Relaxed structures from a DFT study of Bi on P's site at the P core of the 90° Shockley partial in InP (F-43m)

They can include metastable forms and reference structures, such as a clean host or a free molecule. Learned potentials proposed many of the starting structures, and made any amorphous part.

The defect in the dipole's cell (BiIn288P287, charge -2), relaxed in r2SCAN:
576
Lattice="20.4103 -20.5032 0.021 22.9027 20.5032 -0.0398 0 0 16.707" pbc="T T T"
P 21.238 -17.517 0.047
In 23.629 -16.654 0.035
P 16.286 -14.089 0.037
P 23.522 -14.094 0.018
In 18.704 -13.239 0.029
P 11.414 -10.659 0.04
P 18.675 -10.676 0.017
In 13.84 -9.799 0.016
In 21.089 -9.824 0.008
P 21.129 -7.264 0.001
In 8.949 -6.367 0.029
In 16.327 -6.397 0.002
P 37.706 -3.919 0.021
P 8.852 -3.812 0.031
In 3.976 -2.984 0.037
P 39.84 -0.454 0.025
In 8.191 0.404 0.047
P 36.898 2.928 0.041
In 39.308 3.85 0.022
P 17.445 6.443 -0.013
P 24.598 6.423 -0.017
P 31.875 6.386 0.034
In 19.834 7.29 -0.016
In 27.021 7.268 -0.011
In 34.307 7.258 0.015
P 19.84 9.84 -0.003
P 27.051 9.83 -0.005
In 15.052 10.616 0.014
In 22.239 10.692 -0.007
In 29.471 10.686 0.005
P 22.188 13.246 0.004
P 29.438 13.249 -0.004
In 17.401 14.04 0
In 24.591 14.1 -0.002
P 24.471 16.654 0.003
In 19.658 17.488 0.01
P 3.594 -0.442 0.113
In 1.187 0.436 0.083
In 31.865 3.807 0.083
P 15.023 13.156 0.066
In 33.221 -3.082 0.191
In 14.54 0.593 0.193
P 34.013 -0.624 0.942
In 12.055 0.594 1.466
P 12.748 -3.72 1.937
P 36.046 -0.624 1.872
P 29.987 -0.487 1.916
In 12.669 -6.298 2.042
P 27.218 -3.862 2.039
In 29.62 -3.034 2.034
P 22.902 -0.426 2.048
In 25.336 0.451 1.976
P 11.429 3.037 2.016
P 25.697 2.996 2.045
In 28.159 3.828 2.047
In 6.763 3.897 2.045
In 13.791 3.939 2.042
In 9.071 7.28 2.027
P 17.642 -17.507 2.143
In 20.046 -16.647 2.134
P 19.919 -14.092 2.115
P 27.089 -14.061 2.072
In 15.026 -13.273 2.122
In 22.323 -13.24 2.104
P 15.032 -10.689 2.109
P 22.287 -10.683 2.093
P 29.452 -10.683 2.067
In 31.865 -9.903 2.069
In 10.213 -9.758 2.131
In 17.458 -9.828 2.106
In 24.687 -9.82 2.085
P 31.847 -7.369 2.063
P 17.508 -7.26 2.104
P 24.718 -7.265 2.074
P 10.228 -7.172 2.117
In 19.934 -6.407 2.09
In 27.121 -6.419 2.062
P 5.231 -3.818 2.136
P 20.08 -3.847 2.089
In 36.534 -3.145 2.136
In 22.502 -2.968 2.062
In 15.272 -2.93 2.061
P 15.899 -0.444 2.114
In 18.267 0.427 2.098
In 40.899 0.448 2.136
P 4.403 2.976 2.098
P 18.508 2.982 2.072
In 35.549 3.709 2.105
In 20.899 3.861 2.071
P 35.504 6.315 2.09
P 21.003 6.418 2.077
P 28.237 6.398 2.073
P 13.846 6.471 2.07
In 16.253 7.257 2.08
In 23.406 7.282 2.076
In 30.668 7.259 2.121
P 16.254 9.797 2.098
P 23.437 9.84 2.086
P 30.7 9.838 2.099
In 18.638 10.673 2.091
In 25.848 10.697 2.087
P 18.586 13.223 2.106
P 25.814 13.257 2.092
In 20.974 14.086 2.096
In 28.229 14.126 2.092
P 20.847 16.638 2.105
In 23.232 17.507 2.089
P 22.889 20.057 2.102
In 34.232 -6.547 2.186
In 7.652 -2.918 2.161
In 4.817 0.433 2.177
P 33.019 2.893 2.207
P 34.173 -4.013 2.324
P 7.265 -0.377 2.275
In 32.297 0.42 2.53
P 12.319 -0.421 3.857
In 28.808 0.416 3.981
P 30.621 -4.089 4.104
P 23.666 -3.849 4.144
In 26.071 -2.986 4.121
In 11.643 -2.885 4.098
P 26.414 -0.439 4.096
P 39.601 -0.44 4.131
In 37.122 0.413 4.137
P 14.926 2.971 4.116
In 10.272 3.935 4.117
In 24.503 3.859 4.14
P 10.262 6.475 4.116
P 21.237 -17.521 4.221
In 23.633 -16.663 4.209
P 16.276 -14.105 4.206
P 23.509 -14.108 4.193
In 18.694 -13.251 4.2
In 25.903 -13.255 4.178
P 11.418 -10.679 4.208
P 18.673 -10.689 4.189
P 25.851 -10.704 4.171
In 28.249 -9.878 4.159
In 13.831 -9.772 4.189
In 21.086 -9.835 4.18
P 21.131 -7.276 4.171
P 28.238 -7.34 4.153
P 13.856 -7.186 4.163
In 30.655 -6.606 4.156
In 16.305 -6.368 4.189
In 23.537 -6.405 4.159
In 9.031 -6.238 4.211
P 16.421 -3.805 4.192
P 9.07 -3.633 4.218
In 3.942 -2.992 4.214
In 18.887 -2.967 4.173
P 3.554 -0.448 4.209
P 19.338 -0.435 4.229
In 1.147 0.429 4.216
In 14.713 0.399 4.191
In 21.763 0.441 4.166
P 29.345 2.942 4.151
P 22.082 2.991 4.154
P 36.856 2.967 4.179
P 7.883 3.102 4.154
In 17.315 3.829 4.154
In 39.288 3.834 4.175
P 17.414 6.385 4.168
P 24.614 6.422 4.158
P 31.868 6.37 4.223
In 34.308 7.232 4.183
In 12.66 7.283 4.158
In 19.804 7.261 4.167
In 27.035 7.28 4.161
P 12.645 9.818 4.155
P 19.825 9.817 4.18
P 27.08 9.85 4.17
In 15.055 10.609 4.188
In 22.223 10.682 4.176
In 29.498 10.741 4.181
P 15.03 13.14 4.228
P 22.174 13.237 4.186
P 29.509 13.32 4.175
In 17.389 14.062 4.202
In 24.575 14.093 4.179
P 24.443 16.647 4.182
In 19.629 17.52 4.18
P 37.687 -3.892 4.259
In 31.837 3.79 4.283
In 32.92 -3.152 4.391
In 8.377 0.587 4.401
P 32.186 -0.662 4.912
In 10.857 0.588 5.664
P 30.154 -0.667 5.861
P 29.447 -10.692 6.25
In 27.096 -6.459 6.244
P 20.095 -3.852 6.247
P 27.153 -3.907 6.22
In 29.554 -3.159 6.177
In 22.519 -2.979 6.241
P 36.087 -0.45 6.247
P 22.928 -0.44 6.242
In 25.335 0.455 6.216
P 11.441 3.037 6.181
P 18.484 2.976 6.248
P 25.686 3 6.234
In 20.889 3.846 6.239
In 28.135 3.843 6.225
In 13.829 3.859 6.22
P 13.841 6.413 6.23
In 9.069 7.269 6.216
In 23.405 7.268 6.247
P 22.844 20.073 6.249
P 17.601 -17.52 6.307
In 20.014 -16.669 6.302
P 19.899 -14.108 6.292
P 27.084 -14.072 6.278
In 22.306 -13.257 6.281
In 15.066 -13.233 6.297
P 15.049 -10.661 6.273
P 22.27 -10.698 6.272
In 31.854 -9.889 6.268
In 10.219 -9.772 6.298
In 17.474 -9.82 6.276
In 24.669 -9.836 6.256
P 31.834 -7.359 6.268
P 17.524 -7.259 6.261
P 24.691 -7.284 6.251
P 10.231 -7.182 6.294
In 34.228 -6.537 6.321
In 19.947 -6.408 6.259
In 12.669 -6.303 6.275
P 5.208 -3.848 6.289
P 12.738 -3.718 6.278
In 36.451 -2.99 6.319
In 7.617 -2.924 6.283
In 15.241 -2.914 6.303
P 7.006 -0.436 6.329
In 4.64 0.422 6.325
In 18.105 0.433 6.303
In 40.792 0.422 6.253
P 4.389 2.979 6.282
P 33.195 2.97 6.345
In 35.634 3.824 6.303
In 6.761 3.883 6.27
P 20.999 6.406 6.252
P 28.234 6.409 6.252
P 35.554 6.397 6.272
In 16.236 7.245 6.256
In 30.661 7.278 6.292
P 16.247 9.789 6.275
P 23.434 9.827 6.259
P 30.698 9.851 6.272
In 18.629 10.675 6.269
In 25.846 10.68 6.259
P 18.578 13.226 6.291
P 25.805 13.239 6.261
In 20.961 14.105 6.269
In 28.217 14.103 6.259
P 20.828 16.66 6.274
In 23.214 17.525 6.265
P 34.155 -4.015 6.395
P 15.647 -0.377 6.417
In 33.66 0.452 6.631
P 10.582 -0.44 8.036
In 29.124 0.401 8.131
P 26.614 -0.439 8.218
P 25.854 -10.673 8.347
In 28.258 -9.852 8.336
P 28.257 -7.31 8.337
P 13.891 -7.232 8.339
In 23.538 -6.403 8.344
P 30.652 -3.972 8.309
P 16.477 -3.845 8.345
P 23.681 -3.843 8.332
In 18.921 -2.989 8.343
In 26.094 -2.967 8.318
In 11.27 -2.908 8.271
P 19.349 -0.455 8.334
In 21.75 0.442 8.311
P 7.939 2.978 8.335
P 22.072 2.99 8.33
P 29.404 2.957 8.276
P 15.006 3.106 8.333
In 10.298 3.892 8.28
In 17.38 3.904 8.341
In 24.494 3.862 8.324
P 10.259 6.437 8.298
P 17.444 6.445 8.347
P 24.603 6.418 8.339
In 12.66 7.249 8.317
In 19.832 7.293 8.341
In 27.028 7.259 8.347
P 12.65 9.786 8.323
In 22.235 10.699 8.346
In 24.584 14.105 8.348
P 24.461 16.659 8.344
P 21.221 -17.526 8.39
In 23.613 -16.666 8.384
P 16.276 -14.104 8.389
P 23.507 -14.108 8.369
In 18.691 -13.248 8.382
In 25.889 -13.217 8.351
P 11.419 -10.672 8.392
P 18.67 -10.683 8.37
In 13.842 -9.804 8.369
In 21.083 -9.829 8.361
P 21.128 -7.268 8.354
In 30.659 -6.505 8.351
In 8.95 -6.37 8.385
In 16.33 -6.399 8.355
P 37.64 -3.857 8.408
P 8.854 -3.815 8.385
In 3.966 -2.981 8.384
P 3.554 -0.442 8.444
P 39.67 -0.436 8.361
In 1.13 0.423 8.389
In 8.195 0.403 8.4
P 36.866 2.925 8.374
In 31.881 3.813 8.395
In 39.27 3.828 8.367
P 31.881 6.389 8.371
In 34.321 7.24 8.373
P 19.839 9.843 8.354
P 27.055 9.822 8.352
In 15.047 10.625 8.359
In 29.475 10.68 8.371
P 15.006 13.161 8.391
P 29.441 13.244 8.355
P 22.182 13.253 8.352
In 17.361 14.101 8.366
In 19.599 17.523 8.359
In 33.002 -3.082 8.465
In 37.185 0.335 8.459
In 14.539 0.596 8.549
P 33.68 -0.722 8.797
In 12.056 0.596 9.823
P 12.75 -3.723 10.29
P 29.948 -0.495 10.335
In 25.368 0.439 10.305
P 27.086 -14.065 10.424
P 22.281 -10.69 10.446
P 29.451 -10.688 10.419
In 31.864 -9.896 10.427
In 24.679 -9.827 10.44
P 31.851 -7.366 10.422
P 24.706 -7.274 10.432
In 19.937 -6.407 10.444
In 27.108 -6.428 10.424
In 12.669 -6.301 10.394
P 27.201 -3.873 10.413
P 20.088 -3.847 10.442
In 22.513 -2.97 10.417
In 29.605 -3.042 10.408
In 15.274 -2.931 10.412
P 22.923 -0.429 10.389
In 18.27 0.426 10.449
In 40.868 0.43 10.435
P 4.397 2.974 10.445
P 11.428 3.039 10.372
P 18.509 2.982 10.426
P 25.716 2.986 10.395
In 28.186 3.804 10.397
In 6.759 3.893 10.396
In 13.79 3.943 10.397
In 20.901 3.858 10.423
P 21.005 6.415 10.429
P 28.251 6.379 10.425
P 13.845 6.475 10.426
In 9.07 7.277 10.38
In 16.248 7.269 10.435
In 23.408 7.281 10.428
P 16.246 9.811 10.449
P 23.437 9.84 10.435
In 18.629 10.688 10.439
In 25.848 10.697 10.438
P 18.573 13.237 10.445
P 25.812 13.258 10.439
In 20.961 14.1 10.439
In 28.227 14.126 10.444
P 20.833 16.648 10.433
In 23.218 17.511 10.428
P 22.874 20.058 10.428
P 17.622 -17.515 10.485
In 20.025 -16.659 10.479
P 19.914 -14.099 10.465
In 15.028 -13.274 10.479
In 22.317 -13.248 10.456
P 15.036 -10.689 10.463
In 10.216 -9.769 10.483
In 17.461 -9.827 10.46
P 17.512 -7.259 10.458
P 10.23 -7.18 10.47
In 34.237 -6.504 10.509
P 34.189 -3.989 10.547
P 5.227 -3.817 10.482
In 7.648 -2.917 10.511
In 36.493 -2.887 10.505
P 15.9 -0.445 10.466
In 4.799 0.429 10.508
In 32.354 0.431 10.522
P 33.048 2.919 10.505
In 35.585 3.678 10.477
P 35.517 6.301 10.452
In 30.689 7.224 10.487
P 30.708 9.813 10.457
P 7.252 -0.377 10.62
P 36.023 -0.408 10.575
P 12.319 -0.423 12.211
In 11.641 -2.886 12.449
In 28.769 0.422 12.38
P 23.508 -14.111 12.544
In 25.902 -13.258 12.529
P 18.682 -10.679 12.543
P 25.85 -10.708 12.525
In 28.249 -9.883 12.511
In 13.832 -9.771 12.54
In 21.092 -9.829 12.535
P 21.133 -7.272 12.528
P 28.234 -7.348 12.511
P 13.856 -7.185 12.516
In 30.645 -6.598 12.507
In 16.305 -6.367 12.541
In 23.537 -6.404 12.518
P 30.631 -4.086 12.482
P 23.666 -3.85 12.508
P 16.422 -3.804 12.543
In 18.888 -2.967 12.523
In 26.073 -2.99 12.497
P 26.379 -0.442 12.456
In 1.152 0.43 12.538
In 14.714 0.399 12.543
In 21.773 0.438 12.507
In 37.41 0.416 12.466
P 29.362 2.936 12.518
P 14.926 2.97 12.468
P 22.088 2.989 12.503
P 7.88 3.104 12.507
In 17.314 3.832 12.505
In 10.27 3.939 12.471
In 24.512 3.853 12.486
In 39.305 3.855 12.535
P 17.412 6.39 12.519
P 24.618 6.418 12.506
P 10.262 6.479 12.471
In 34.316 7.227 12.531
In 12.659 7.292 12.514
In 19.803 7.261 12.514
In 27.04 7.275 12.505
P 12.647 9.828 12.513
P 19.824 9.816 12.52
P 27.081 9.847 12.518
In 15.053 10.637 12.539
In 22.221 10.683 12.522
In 29.503 10.731 12.531
P 22.171 13.238 12.525
P 29.508 13.313 12.525
In 17.388 14.094 12.539
In 24.572 14.095 12.524
P 24.441 16.648 12.521
In 19.657 17.522 12.536
P 21.229 -17.521 12.567
In 23.627 -16.666 12.557
P 16.298 -14.084 12.561
In 18.71 -13.238 12.552
P 11.419 -10.682 12.563
In 9.029 -6.239 12.561
P 37.701 -3.867 12.55
P 9.066 -3.634 12.568
In 3.939 -2.991 12.559
P 3.559 -0.447 12.55
P 19.346 -0.435 12.576
P 39.833 -0.433 12.583
P 36.904 2.973 12.574
In 31.886 3.704 12.641
P 31.892 6.314 12.59
P 15.026 13.171 12.569
In 33.003 -3.293 12.66
In 8.369 0.587 12.748
Bi 32.462 -0.535 13.318
In 10.852 0.588 14.012
P 29.999 -0.623 14.34
P 11.438 3.036 14.533
P 19.915 -14.095 14.646
P 27.088 -14.066 14.632
In 15.09 -13.206 14.646
In 22.32 -13.248 14.636
P 22.279 -10.69 14.627
P 29.456 -10.68 14.604
P 15.058 -10.64 14.628
In 31.86 -9.867 14.625
In 10.216 -9.769 14.647
In 17.483 -9.809 14.629
In 24.678 -9.831 14.611
P 17.525 -7.25 14.616
P 24.699 -7.28 14.609
P 31.857 -7.331 14.619
P 10.228 -7.18 14.646
In 27.103 -6.455 14.602
In 19.947 -6.403 14.614
In 12.667 -6.302 14.627
P 27.179 -3.909 14.59
P 5.204 -3.846 14.638
P 20.088 -3.849 14.602
P 12.737 -3.717 14.63
In 29.576 -3.123 14.555
In 22.51 -2.977 14.597
In 36.539 -3.005 14.641
In 7.614 -2.923 14.634
P 22.91 -0.437 14.599
P 36.297 -0.446 14.599
In 25.311 0.463 14.571
In 40.978 0.455 14.643
P 4.386 2.982 14.633
P 18.485 2.976 14.597
P 25.689 3.005 14.588
In 20.891 3.845 14.587
In 6.759 3.886 14.623
In 13.827 3.858 14.572
In 28.138 3.858 14.572
P 13.841 6.412 14.582
P 21 6.406 14.599
P 28.234 6.42 14.604
P 35.575 6.446 14.637
In 9.072 7.278 14.572
In 16.234 7.252 14.607
In 23.405 7.268 14.593
In 30.672 7.258 14.638
P 16.244 9.798 14.625
P 23.432 9.828 14.607
P 30.701 9.837 14.623
In 18.633 10.665 14.611
In 25.844 10.681 14.606
P 18.591 13.213 14.614
P 25.802 13.241 14.609
In 20.976 14.09 14.621
In 28.215 14.105 14.606
P 20.858 16.641 14.623
In 23.242 17.516 14.623
P 22.975 20.072 14.637
P 17.629 -17.507 14.674
In 20.036 -16.653 14.662
In 34.265 -6.537 14.698
In 15.24 -2.914 14.654
P 7.003 -0.435 14.68
In 4.636 0.424 14.675
In 18.11 0.432 14.651
In 35.712 3.891 14.657
P 34.231 -4.006 14.759
P 15.651 -0.377 14.768
P 33.282 3.011 14.794
In 34.082 0.605 15.351
P 10.578 -0.439 16.386
In 29.021 0.444 16.492
In 11.268 -2.906 16.623
P 26.551 -0.426 16.601
P 29.381 2.983 16.643
In 10.297 3.892 16.632
In 25.904 -13.198 16.706
P 25.88 -10.649 16.701
In 28.285 -9.814 16.689
P 28.312 -7.261 16.688
P 13.888 -7.228 16.693
In 23.538 -6.4 16.697
In 30.718 -6.424 16.696
P 30.8 -3.859 16.669
P 16.472 -3.843 16.7
P 23.675 -3.84 16.687
In 18.914 -2.987 16.697
In 26.083 -2.962 16.664
P 19.343 -0.453 16.689
In 21.741 0.447 16.669
In 37.452 0.382 16.667
P 7.937 2.98 16.688
P 22.067 2.994 16.682
P 15.006 3.103 16.684
In 17.381 3.901 16.69
In 24.489 3.867 16.673
P 10.259 6.438 16.652
In 12.661 7.248 16.669
P 12.653 9.787 16.674
